| Formula | Case | Method | E_sol(Ti_W) [eV] | Heat of solution of titanium on the tungsten sublattice at the solubility limit [eV] | Ti_W defect relaxation volume ΔV_rel [Å^3] | Binding energy between a vacancy and substitutional titanium on the tungsten site [eV] |
|---|---|---|---|---|---|---|
| β-WB | dilute solid solution of titanium | r2SCAN | -2.49 | -0.16 | -0.7 | -0.40 |